DFT results

hybrid DFT (HSE06) run on 4H-CSi, Be_Si–N_C, 4H polytype, charge 0, spin 1/2, on the hexagonal site of C and the hexagonal site of Si, about Cs symmetry, nucleus: Be with 2 C at 1.81 to 1.82 Å and 1 N at 1.89 Å, part of the defect, 2.22 Å from the atom with the most spin finished: ⁹Be hyperfine tensor principal value of least absolute size = 0.79 MHz, principal ⁹Be hyperfine coupling of middle magnitude = 5.68 MHz, largest-magnitude principal ⁹Be hyperfine value = 5.88 MHz